Simulation summary

1. Sc5Ru4Rh (P4/mmm, #123): r2SCAN-L DOS near E_F (about ±0.2 eV) 0.725 states/eV per atom
2. NbAu2 (I4/mmm, #139): GGA-PBEsol (remark: doubtful) DOS near E_F (about ±0.2 eV) 0.604 states/eV per atom, average v_F 7.003 10⁵ m/s
3. NiAuIn2 (P-3m1, #164), (10-10)-oriented surface, 10.8 Å film: BEEF-vdW DOS near E_F (about ±0.2 eV) 0.501 states/eV per atom
4. VPt3 (P63/mmc), (0001) surface, 6.7 Å film: HSE06 hybrid DFT DOS near E_F (about ±0.2 eV) 0.474 states/eV per atom, degree of spin polarisation around E_F -17.93 %, maximum atom-resolved spin moment 2.038 μ_B
5. OsO2Cl2 (I4/mmm), sheet, 1 layer: r2SCAN+D3(BJ) (remark: doubtful) DOS near E_F (about ±0.2 eV) 0.601 states/eV per atom, degree of spin polarisation around E_F -47.49 %, maximum atom-resolved spin moment 0.428 μ_B
6. Ti5ZnSb2 (I4/mcm, #140), (100)-oriented surface, 10.4 Å film: HSE06 hybrid DFT DOS near E_F (about ±0.2 eV) 0.658 states/eV per atom
7. Pd4NiAl5 (P4/mmm), (110) surface, 4.2 Å film: r2SCAN meta-GGA DOS near E_F (about ±0.2 eV) 0.507 states/eV per atom
8. Hf2Nb3C2N3 (C2/m, #12), (100)-oriented surface, 13.8 Å film: GGA-PBEsol DOS near E_F (about ±0.2 eV) 0.487 states/eV per atom
9. CaLa2Zn (P4mm, #99): HSE06 hybrid DFT DOS near E_F (about ±0.2 eV) 1.016 states/eV per atom, average v_F 3.215 10⁵ m/s
10. La2RhSn4 (Amm2), (110) surface, 4.8 Å film: r2SCAN meta-GGA DOS near E_F (about ±0.2 eV) 0.546 states/eV per atom
11. NbW4Mo5 (P4/mmm, #123), (110)-oriented surface, 8.9 Å film: HSE06 hybrid DFT DOS near E_F (about ±0.2 eV) 0.551 states/eV per atom
12. Zr2Co2Al (Immm, #71), (010)-oriented surface, 10.4 Å film: HSE06 hybrid DFT DOS near E_F (about ±0.2 eV) 0.460 states/eV per atom
13. YCoGe2 (Cmcm, #63), (001)-oriented surface, 8.2 Å film: r2SCAN meta-GGA DOS near E_F (about ±0.2 eV) 0.626 states/eV per atom
14. AuIn, (001) film, about 13 Å thick, with Ag for the outermost In: r2SCAN meta-GGA DOS near E_F (about ±0.2 eV) 0.330 states/eV per atom
15. Ru2AlP (Cmcm, #63): r2SCAN meta-GGA DOS near E_F (about ±0.2 eV) 0.322 states/eV per atom
16. TaIrSi (Pnma, #62), (001)-oriented surface, 10.9 Å film: DFT-LDA DOS near E_F (about ±0.2 eV) 0.666 states/eV per atom
17. CaY3, slab model of the (0001) surface, about 11 Å thick ({0001} on the underlying hexagonal axes), with Mg for the outermost Ca: SG4 DOS near E_F (about ±0.2 eV) 2.408 states/eV per atom
18. hexagonal MgB2, (10-11)-oriented surface, 6.3 Å film: r2SCAN+rVV10 DOS near E_F (about ±0.2 eV) 0.355 states/eV per atom
19. Ba4PtP, slab model of the (001) surface, about 10 Å thick (on the ordered crystal's own axes), with Au for the outermost Pt: GGA-PBEsol DOS near E_F (about ±0.2 eV) 1.055 states/eV per atom
20. Zr2TiSe3Te3 (Cm), sheet, 2 layers: rVV10 DOS near E_F (about ±0.2 eV) 0.278 states/eV per atom
21. Mg5Pd6Sn (P2/m, #10), (001)-oriented surface, 13.2 Å film: r2SCAN+rVV10 DOS near E_F (about ±0.2 eV) 0.381 states/eV per atom
22. Sc5ZrRh6 (Cmmm, #65), (010)-oriented surface, 20.2 Å film: HSE06 hybrid DFT DOS near E_F (about ±0.2 eV) 0.460 states/eV per atom
23. Sr2Ag2NiO2Se2 (I4/mmm, #139), (100)-oriented surface, 7.9 Å film: GGA-PBEsol DOS near E_F (about ±0.2 eV) 0.438 states/eV per atom, degree of spin polarisation around E_F -40.97 %, maximum atom-resolved spin moment 0.511 μ_B
24. Mo2CoNiSi2 (R3m, #160), (11-20)-oriented surface, 7.7 Å film: r2SCAN meta-GGA DOS near E_F (about ±0.2 eV) 0.897 states/eV per atom
25. RhNi4 (I4/m, #87), (101)-oriented surface, 9.0 Å film: GGA-PBEsol DOS near E_F (about ±0.2 eV) 1.592 states/eV per atom, degree of spin polarisation around E_F -58.95 %, maximum atom-resolved spin moment 0.829 μ_B
26. LaYRhCu (F-43m, #216), (110)-oriented surface, 7.4 Å film: r2SCAN meta-GGA (remark: doubtful) DOS near E_F (about ±0.2 eV) 0.787 states/eV per atom
27. ordered W0.5Mo0.5Si (P4mm, #99), (110)-oriented surface, 11.2 Å film: GGA-PBEsol DOS near E_F (about ±0.2 eV) 0.501 states/eV per atom
28. TaRh (P4/nmm, #129), (001)-oriented surface, 17.9 Å film: PBEsol+SOC DOS near E_F (about ±0.2 eV) 1.003 states/eV per atom
29. Rh3Sn (Pm-3m, #221), (111)-oriented surface, 6.8 Å film: GGA-PBEsol DOS near E_F (about ±0.2 eV) 1.099 states/eV per atom
30. Au2AgZn (P4/mmm, #123), (110)-oriented surface, 6.3 Å film: r2SCAN meta-GGA (remark: doubtful) DOS near E_F (about ±0.2 eV) 0.288 states/eV per atom
31. rock-salt AmP: PBEsol+D4 DOS near E_F (about ±0.2 eV) 1.564 states/eV per atom, average v_F 1.653 10⁵ m/s, degree of spin polarisation around E_F 97.26 %, maximum atom-resolved spin moment 5.688 μ_B
32. Sc3Ag2Ga4 (C2/m, #12), (001)-oriented surface, 14.5 Å film: r2SCAN+rVV10 DOS near E_F (about ±0.2 eV) 0.475 states/eV per atom